Simulation summary

## Ni3Pd4(112) surface (C2/m)
r2SCAN results
r²SCAN adsorption energy E_ads of molecularly adsorbed H2O: -0.59 eV

## Sr3Ni2Ga3(001) surface (C2/m)
r2SCAN results
r²SCAN adsorption energy E_ads of molecularly adsorbed H2O: -0.99 eV